Calculated properties

[r2SCAN+rVV10] MoIn4 (Im-3m): shear modulus μ = 55 GPa, E = 134 GPa
[r2SCAN+rVV10] Au12TlSn6 (R-3): shear modulus μ = 18 GPa, E = 51 GPa
[r²SCAN] NaBiO3 (Pnma): shear modulus μ = 69 GPa, E = 169 GPa
[r²SCAN] HoFeCo (Imma): shear modulus μ = 50 GPa, E = 129 GPa